First-principles data

Formula & Space group & System & Theory & Remark & Result \\
\hline
Al2CuAsSe2 & F222, No. 22 & - & DSH & - & calculated E_gap 2.19 eV \\
SnMg4Sb(101) & P4/mmm, No. 123 & slab thickness = 11.8 Å & LDA & doubtful & N(E) within ~0.2 eV of EF 0.503 states/eV per atom \\
hafnium ditelluride (HfTe2) & R-3m, No. 166 & two-dimensional (2D) nanosheet, N = 2 layers & r2SCAN+D3(BJ) & - & work function Φ 4.81 eV \\
ThLa2CaN4(100) & I4/mmm, No. 139 & slab thickness = 12.8 Å & HSE & - & mean distance to the closest neighbouring atom 2.431 angstrom; distance between the top and bottom atomic planes of the slab 10.30 angstrom; minimum atomic pair distance r_min 2.346 angstrom \\
Ca2Ag4SnGe3 & Amm2 & - & r²SCAN & - & ρ_calc 6.574 g/cc; mean distance to the closest neighbouring atom 2.715 angstrom; lattice parameter along the a axis 6.244 angstrom; unit-cell edge length b 6.170 angstrom; c 11.12 angstrom; mean Ge–neighbor distance (5 nearest neighbors) 2.613 angstrom \\
Al5InP2Sb4 & Cm, No. 8 & gallium-on-aluminum substitution (site 2 of 5), Ga doping level: 20% & HSEsol & - & calculated largest energy gap near the Fermi level 0.638 eV; calculated ε(lowest unoccupied) − ε(highest occupied) 0.638 eV \\
MnV2Ti2(110) & I4/mmm, No. 139 & slab thickness = 8.5 Å & HSE & - & work function Φ 4.77 eV \\
Zn3AgRh2 & P4/mmm, No. 123 & neutral silver on the rhodium site, simulation box of 24 atoms & r²SCAN & - & N(E) within ~0.4 eV of EF 0.266 states/eV per atom \\
CaAuGa & C2/m & (100) surface, 7.7 Å film & HSEsol & doubtful: it includes the strain energy of another functional's geometry & surface energy per unit area 1.12 J/m² \\
dizirconium carbide (Zr2C) & R-3m, No. 166 & (11-20)-oriented surface, slab thickness = 8.3 Å & HSE & doubtful: it includes the strain energy of another functional's geometry & surface energy per unit area 2.65 J/m² \\
Ca4Sr8Ba(100) & I4/m, No. 87 & slab thickness = 22.1 Å & SevenNet-l3i5 (machine-learned potential) & - & surface energy per unit area 0.18 J/m² \\
Sn6Rh4La & I-42m, No. 121 & - & GGA-PBEsol & - & c33 228.5 GPa; c44 52.96 GPa; Hill-averaged Poisson ratio 0.303; speed of sound (longitudinal, polycrystalline) 4.629 km s⁻¹; transverse sound velocity vt of the polycrystalline aggregate 2.463 km s⁻¹; Debye characteristic temperature from elastic data 296.3 K \\
Cr2PbBaO8 & I-4, No. 82 & - & WC & doubtful: it includes the strain energy of another functional's geometry & enthalpy of mixing ΔH_mix from the I41/a end members BaCrO4 and PbCrO4 6.819 meV atom⁻¹ \\
RhTa6Zr2 & Immm, No. 71 & - & PET-OMat-S (machine-learned potential) & - & V/N 18.6 A^3/atom \\
SnBa2Te3 & P-3m1, No. 164 & neutral tellurium-site vacancy (next to 6 Ba), supercell size: 24 atoms, reference: pure elements & MACE-MPA-0 (machine-learned potential) & - & formation energy E_f 3.07 eV \\
InZnMoF6(11-20) & P312, No. 149 & slab thickness = 5.5 Å & LDA & - & magnetic moment per atom 0.33 μB/atom \\